DFT results

PET-OMat-S+D3(BJ) (machine-learned potential) predicts that Nb2O11W2 in R-3m has a C44 of 11.09 GPa and a polycrystalline Poisson's ratio ν (Hill average) of 0.320. PET-MAD-S 1.6 (machine-learned potential) gives SrLa4Ag5 in P4/mmm a C44 of 16.31 GPa, a polycrystalline Poisson's ratio ν (Hill average) of 0.387, an aggregate compressional wave velocity V_P of 2.939 km s⁻¹, a shear sound speed (polycrystalline) of 1.264 km s⁻¹ and a Debye characteristic temperature from elastic data of 140.3 K. PET-OMat-S (machine-learned potential) gives Cu3Pt4W in I4/mmm a C44 of 89.28 GPa, a polycrystalline Poisson's ratio ν (Hill average) of 0.335, an aggregate compressional wave velocity V_P of 4.252 km s⁻¹, a shear sound speed (polycrystalline) of 2.118 km s⁻¹ and a Debye characteristic temperature from elastic data of 291.4 K. PET-OMat-S (machine-learned potential) gives Al2GaP2Sb in I-4m2 a C44 of 45.64 GPa, a polycrystalline Poisson's ratio ν (Hill average) of 0.263, a Vickers hardness (empirical model) of 5.597 GPa, an aggregate compressional wave velocity V_P of 5.666 km s⁻¹, a shear sound speed (polycrystalline) of 3.216 km s⁻¹ and a Debye characteristic temperature from elastic data of 370.4 K. PET-OMAD-S (machine-learned potential) predicts that Ir3MoTi4 in I4/mmm has a C44 of 96.52 GPa, a polycrystalline Poisson's ratio ν (Hill average) of 0.327, an aggregate compressional wave velocity V_P of 5.152 km s⁻¹, a shear sound speed (polycrystalline) of 2.610 km s⁻¹ and a Debye characteristic temperature from elastic data of 356.0 K. MACE-MPA-0 (machine-learned potential) predicts that KNaBeGeCl6 in R3 has a C44 of 4.87 GPa, a highest zone-center phonon frequency of the computed cell of 697.0 cm-1, a formation energy referenced to the R3 phases of K2BeGeCl6 and Na2BeGeCl6 of 5.978 meV per atom, a polycrystalline Poisson's ratio ν (Hill average) of 0.335, an aggregate compressional wave velocity V_P of 3.080 km s⁻¹ and a shear sound speed (polycrystalline) of 1.534 km s⁻¹. PET-OMat-S (machine-learned potential) gives AsSSc in P4/nmm a C44 of 37.29 GPa, a polycrystalline Poisson's ratio ν (Hill average) of 0.255, an aggregate compressional wave velocity V_P of 5.894 km s⁻¹, a shear sound speed (polycrystalline) of 3.379 km s⁻¹ and a Debye characteristic temperature from elastic data of 423.7 K. Experiment gives La2O3 (P-3m1) a Debye temperature of 433 K. HISS gives A-type La2O3 a C44 of 68.07 GPa, a polycrystalline Poisson's ratio ν (Hill average) of 0.340, an aggregate compressional wave velocity V_P of 5.351 km s⁻¹, a shear sound speed (polycrystalline) of 2.634 km s⁻¹ and a Debye characteristic temperature from elastic data of 347.4 K. MACE-MPA-0 (machine-learned potential) gives Au2Pd3Pt in P4/mmm a C44 of 68.84 GPa, a polycrystalline Poisson's ratio ν (Hill average) of 0.368, an aggregate compressional wave velocity V_P of 3.767 km s⁻¹, a shear sound speed (polycrystalline) of 1.722 km s⁻¹ and a Debye characteristic temperature from elastic data of 227.9 K. PET-OMat-S (machine-learned potential) predicts that Ta5W4Al in P4/mmm has a C44 of 67.53 GPa, a polycrystalline Poisson's ratio ν (Hill average) of 0.349, an aggregate compressional wave velocity V_P of 4.399 km s⁻¹, a shear sound speed (polycrystalline) of 2.117 km s⁻¹ and a Debye characteristic temperature from elastic data of 275.2 K. PET-OMAD-S (machine-learned potential) predicts that Ag7Cu in P4/mmm has a C44 of 58.53 GPa, a polycrystalline Poisson's ratio ν (Hill average) of 0.354, an aggregate compressional wave velocity V_P of 3.974 km s⁻¹, a shear sound speed (polycrystalline) of 1.889 km s⁻¹ and a Debye characteristic temperature from elastic data of 251.2 K. PET-OMAD-S (machine-learned potential) gives RhRu4Ti5 in P4/mmm a C44 of 82.21 GPa, a polycrystalline Poisson's ratio ν (Hill average) of 0.304, an aggregate compressional wave velocity V_P of 6.099 km s⁻¹, a shear sound speed (polycrystalline) of 3.239 km s⁻¹ and a Debye characteristic temperature from elastic data of 445.2 K. r²SCAN gives Li2BeGeSe4 in I-4 a C44 of 33.01 GPa, a highest zone-center phonon frequency of the computed cell of 480.7 cm-1, a polycrystalline Poisson's ratio ν (Hill average) of 0.287, an aggregate compressional wave velocity V_P of 4.232 km s⁻¹, a shear sound speed (polycrystalline) of 2.313 km s⁻¹ and a Debye characteristic temperature from elastic data of 275.3 K. PET-OMat-S (machine-learned potential) predicts that Ge2LaMn3 in P6_3/mmc has a C44 of 58.90 GPa, a polycrystalline Poisson's ratio ν (Hill average) of 0.280, an aggregate compressional wave velocity V_P of 4.593 km s⁻¹, a shear sound speed (polycrystalline) of 2.539 km s⁻¹ and a Debye characteristic temperature from elastic data of 324.6 K. PET-OMat-S (machine-learned potential) gives As3Ga4InP2 in I-4m2 a C44 of 47.23 GPa, a polycrystalline Poisson's ratio ν (Hill average) of 0.252, a Vickers hardness (empirical model) of 5.591 GPa, an aggregate compressional wave velocity V_P of 4.838 km s⁻¹, a shear sound speed (polycrystalline) of 2.787 km s⁻¹ and a Debye characteristic temperature from elastic data of 320.8 K. MACE-MPA-0 (machine-learned potential) gives MoNTi in P4/nmm a C44 of 74.79 GPa, a polycrystalline Poisson's ratio ν (Hill average) of 0.328, an aggregate compressional wave velocity V_P of 6.779 km s⁻¹, a shear sound speed (polycrystalline) of 3.426 km s⁻¹ and a Debye characteristic temperature from elastic data of 504.5 K. MACE-MPA-0 (machine-learned potential) predicts that CrV3 in P4/mmm has a C44 of 44.15 GPa, a polycrystalline Poisson's ratio ν (Hill average) of 0.378, an aggregate compressional wave velocity V_P of 6.833 km s⁻¹, a shear sound speed (polycrystalline) of 3.025 km s⁻¹ and a Debye characteristic temperature from elastic data of 434.4 K. SevenNet-l3i5 (machine-learned potential) predicts that BaO6SrTi2 in R3m has a C44 of 27.34 GPa, a formation energy referenced to the R3m phases of BaTiO3 and SrTiO3 of 8.329 meV per atom, a polycrystalline Poisson's ratio ν (Hill average) of 0.334, an aggregate compressional wave velocity V_P of 5.461 km s⁻¹, a shear sound speed (polycrystalline) of 2.724 km s⁻¹ and a Debye characteristic temperature from elastic data of 387.5 K. MACE-MPA-0 (machine-learned potential) predicts that CoNi3Pd3 in R3m has a C44 of 65.05 GPa, a polycrystalline Poisson's ratio ν (Hill average) of 0.322, an aggregate compressional wave velocity V_P of 5.247 km s⁻¹, a shear sound speed (polycrystalline) of 2.688 km s⁻¹ and a Debye characteristic temperature from elastic data of 380.2 K. GGA-PBEsol predicts that AuCuSn in F-43m has a C44 of 20.37 GPa, a polycrystalline Poisson's ratio ν (Hill average) of 0.416, an aggregate compressional wave velocity V_P of 3.423 km s⁻¹, a shear sound speed (polycrystalline) of 1.301 km s⁻¹ and a Debye characteristic temperature from elastic data of 165.8 K. MACE-MPA-0 (machine-learned potential) predicts that Sc4PtIn3 in P4/mmm has a C44 of 50.77 GPa, a polycrystalline Poisson's ratio ν (Hill average) of 0.300, an aggregate compressional wave velocity V_P of 3.961 km s⁻¹, a shear sound speed (polycrystalline) of 2.119 km s⁻¹ and a Debye characteristic temperature from elastic data of 253.0 K. PET-OMat-S (machine-learned potential) predicts that Ti3CrN4 in R-3m has a C44 of 158.1 GPa, a polycrystalline Poisson's ratio ν (Hill average) of 0.262, an aggregate compressional wave velocity V_P of 8.879 km s⁻¹, a shear sound speed (polycrystalline) of 5.045 km s⁻¹ and a Debye characteristic temperature from elastic data of 791.5 K. PET-OMAD-S (machine-learned potential) gives Sc4ZrRu5 in P4/mmm a C44 of 42.47 GPa, a polycrystalline Poisson's ratio ν (Hill average) of 0.332, an aggregate compressional wave velocity V_P of 5.256 km s⁻¹, a shear sound speed (polycrystalline) of 2.638 km s⁻¹ and a Debye characteristic temperature from elastic data of 349.3 K. MACE-MPA-0 (machine-learned potential) predicts that In4AlN5 in I-4m2 has a C44 of 77.08 GPa, a polycrystalline Poisson's ratio ν (Hill average) of 0.313, a Vickers hardness (empirical model) of 8.256 GPa, an aggregate compressional wave velocity V_P of 5.676 km s⁻¹, a shear sound speed (polycrystalline) of 2.963 km s⁻¹ and a Debye characteristic temperature from elastic data of 401.7 K.